DFT results

formula & case & method & remark & result \\
\hline
the reaction IrCl3* + B* → IrCl2* + BCl* on Ir(111) & - & RPBE//rev-vdW-DF2 & - & ΔE‡ from the separately adsorbed reactants 0.76 eV \\
amorphous In-Zn mixed oxide with a molar In-to-Zn ratio of 1:1 & In atom (neighbours O at 2.08, 2.12, 2.12, 2.13 and 2.25 Å; nearest metal In at 3.20 Å; 4.37 Å from the defect) at an O vacancy (charge +1; the missing O was bonded to 3 In; nearest metals In at 2.2 Å, In at 2.2 Å, In at 2.4 Å, Zn at 3.2 Å and Zn at 3.4 Å) & HSE06 on r²SCAN geometries & not checked against measurements; a learned potential made the glass; it may ionize in a larger cell; this method's Ga and In couplings were 30 to 70% too small in two measured radicals; the isotropic part lacks core polarization; this form is never the stable one in HSE06 & ¹¹⁵In isotropic hyperfine coupling constant 105 MHz; ¹¹⁵In A-tensor principal value (smallest by absolute value) 101 MHz; A$_{mid}$(¹¹⁵In) (hyperfine principal value of intermediate magnitude) 102 MHz; A$_{max}$(¹¹⁵In) (hyperfine principal value of largest magnitude) 111 MHz \\
diamond cubic elemental silicon & Li–vacancy complex ($\mathrm{Li_{i}}$–$\mathrm{V_{Si}}$), charge +1, spin 1, about Cs symmetry, nucleus: Si with 4 Si at 2.36 to 2.38 Å, 6.86 Å from the atom with the most spin & PBEsol on HSE06 geometries & - & Voronoi atomic spin population ρ 0.030 electrons \\
α-cristobalite SiO$_2$(101) with 4.9 Q³ silanols/nm² & Al atom (bonded to 3 C, and to O of the surface) of intact adsorbed AlEt3, 0.61 nm⁻² coverage & r²SCAN on r²SCAN+rVV10 geometries & - & Q$_{Bader}$ of Al (ground state) 2.29 e; atoms-in-molecules (AIM) charge on Al with the core vacancy present and its charge counted 2.34 e; Bader electrons gained by the adsorbate upon core-hole creation (overestimates the charge transfer) 0.11 \\
AlCl3 adsorbed on bare cubic TaN(100), distorted & coverage 0.65 per nm², intact & rev-vdW-DF2 & the same calculation in r2SCAN+rVV10 missed its lab check; the thin slab distorts; counts from the monomer, though the vapour can be largely dimers; the surface is metastable, as it has a lower form & adsorption energy (negative if bound) -2.98 eV \\
one H2O molecule on free-standing monolayer 1H-MoS2 with one S vacancy in the upper face & in its physisorption well on the upper side & r²SCAN+rVV10 & - & height of its centre of mass above the sheet's mid-plane 3.60 Å; lateral distance of the center of mass from the defect center 0.11 Å; angle between the line from the molecule's O to the mean of its H and the normal that points away from the sheet 120 degrees; q$_{Bader}$(molecule) -0.04 e; smallest separation between hydrogen in the molecule and molybdenum in the sheet 3.19 Å; longest O-H bond length in the molecule 0.969 Å \\
hcp cobalt metal & migration of the Co vacancy, path: a nearest-neighbour hop in the basal plane & DFT (PBEsol) & the same calculation in RPBE missed its lab check & lowest principal component of the activation elastic dipole tensor, transition state minus the orientation average of the ground state (positive if the crystal expands) -2.0 eV; intermediate principal value of the saddle-point elastic dipole tensor relative to the orientation-averaged ground state (positive = expansive) 2.4 eV; highest principal value of the activation elastic dipole tensor (saddle point minus orientation-averaged ground state, positive for expansion) 6.1 eV \\
gas-phase dissociative ionization e⁻ + MoCp2Me → MoCpMe⁺ + Cp + 2 e⁻ & - & PBE0-D3(BJ)//ωB97X-D3(BJ) & not checked against measurements & thermodynamic threshold energy at 0 K 10.12 eV \\
an isolated pair of neutral Al and Mn atoms & lowest electronic state found, relative to the separate atoms & scalar-relativistic CCSD(T) & not checked against measurements & potential energy of interaction with the atoms 2 Å apart 1.254 eV; potential energy of interaction with the atoms 2.2 Å apart 0.339 eV \\
aqueous [FeF(OH)(H2O)4] & octahedral, quintet & B3LYP-D4/C-PCM with no outer waters & - & O-H bond distance (most positive H) 0.970 Å; zero-point energy correction 282.4 kJ mol⁻¹; coordination number of Fe 6 \\
clean Ru(0001) surface & C atom (in C3H9Si; bonded to 3 H and Si, and to Ru of the surface; one of 2 alike) of reacted SiMe3Cl (split into C3H9Si (on Ru) and Cl (on Ru)), 0.99 nm⁻² coverage & r²SCAN ΔSCF on r²SCAN+rVV10 geometries & its lab check passed, but had no case like this; other products may be lower & C 1s core-electron binding energy (CEBE) from E$_F$ on a scale anchored to one measured line 283.61 eV \\
gas-phase DEA reaction ZrHF + e⁻ → ZrF⁻ + H & - & B2GP-PLYP-D3(BJ)//ωB97X-D3(BJ) & not checked against measurements; spin-contaminated & thermodynamic threshold energy at 0 K 2.19 eV \\